Calculated properties

Formula, Functional, E − E_initial [eV]
"HfO2: polar orthorhombic HfO2 with 2 Si and 2 H added, and 2 Hf removed, structure a7e89c", PBEsol, -2.37
"Si: silicon with 1 B added and 2 Si removed, structure 1751ce", PBEsol, -2.78
"AlN: AlN with 1 Ge, 1 O and 1 H added, and 1 Al and 2 N removed, structure 623bf2", PBEsol, -2.68
"SiC: 4H-SiC with 1 C, 1 O and 1 P added, in charge state −1, structure 3aade4", PBEsol, 0.21
"GaN: GaN with 2 C and 1 Si added, and 1 Ga and 1 N removed, in charge state +2, structure 1de842", PBEsol, -0.55
"Al2O3: the α-Al2O3(0001) surface with 2 F, 2 O and 2 H added, structure 6cbada", PBEsol, -5.14
"Ge: germanium with 1 B and 1 N added, and 3 Ge removed, in charge state −1, structure 604e18", PBEsol, -0.43
"WS2: monolayer WS2 with 3 S removed, structure 77fc03", PBEsol, -0.42
"Cu: the Cu(111) surface with 1 O and 1 Si added, structure a1ea84", PBEsol, -0.25
"MgO: MgO with 2 B and 1 H added, and 3 Mg removed, in charge state −2, structure 787ac0", PBEsol, -3.59
"Ru: the Ru(0001) surface with 1 O, 2 Ru and 1 H added, structure b7b23d", PBEsol, 0.31